Calculated properties

Compound	Symmetry	System	Method	Magnetic moment [μB per atom]
Ti2NbPt3 (001) surface	Imma	t_film = 11.8 Å	r²SCAN	0.17